Computed values

crystal & system & theory & remark & result \\
\hline
bare (100) face of TiN & Mo(CO)6 adsorbed on a full inhibitor layer of 2,2,6,6-tetramethyl-3,5-heptanedione (enol) (bound by Hthd → C11H19O2* + ½ H2; 1.7 per nm²), surface cell area 1.78 nm², p = 10 Pa & transition-state theory on r2SCAN+rVV10 & not checked against measurements; its electronic state is in doubt; with estimated vibrations & log10 of the equilibrium fractional coverage by the intact molecule, ignoring reactions (250 °C) -8.5 \\
bare (110) face of tungsten & TaCl5 adsorbed on a full inhibitor layer of aniline (bound by aniline → C6H6N* + ½ H2; 2.7 per nm²), less one molecule per cell,, surface cell area 1.48 nm², p = 10 Pa & transition-state theory on rev-vdW-DF2//r2SCAN+rVV10 & not checked against measurements; with estimated vibrations & log10 of the equilibrium fractional coverage by the intact molecule, ignoring reactions (400 °C) 0.0 \\
amorphous HfO2 with 6.7 OH per nm² & HfCl4 adsorbed on a full inhibitor layer of dichlorodimethylsilane (bound by SiMe2Cl2 + H* → SiC2H6Cl* + HCl; 3.3 per nm²), less one molecule per cell,, 1.19 nm² cell, gas at 10 Pa & transition-state theory on rev-vdW-DF2//r2SCAN+rVV10 & not checked against measurements; one patch of a glass that a learned potential made; with estimated vibrations & log10 of the equilibrium fractional coverage by the intact molecule, ignoring reactions (250 °C) -5.5 \\